Simulation summary

* AuCuCd2Pb2 (F222), under uniaxial strain of +1.5% in the [001] direction: GGA-PBE density of states within about 0.2 eV of the Fermi level 0.351 states/eV per atom, energy relative to the unstrained cell 0.467 meV/atom
* Co2InSb (P21), under uniaxial strain of +0.75% in the [001] direction: r²SCAN longest distance from Co to its first shell of neighbours 3.302 Å, mean transverse strain -0.245 %